Computed values

| formula | space group | system | method | remark | e²qQ/h of ²⁷Al [MHz] | η_EFG | atomic spin population (Voronoi partitioning) [electrons] | Ns↑ − Ns↓ in the atom's PAW sphere [electrons] | PAW-sphere p spin population of the atom [electrons] | d-orbital spin population in the atom's PAW sphere [electrons] |
|---|---|---|---|---|---|---|---|---|---|---|
| wurtzite AlN | P63mc | Ca on Al's site next to Mg on Al's site, charge +1, spin 3/2, about Cs symmetry, nucleus: Al with 4 N at 1.85 to 1.95 Å, 4.08 Å from the atom with the most spin, mean of 2 alike | HSE06 | a state with opposed spins is lower; the ground state is unsure | 11.1 | 0.22 | -0.002 | -0.002 | -0.005 | 0.003 |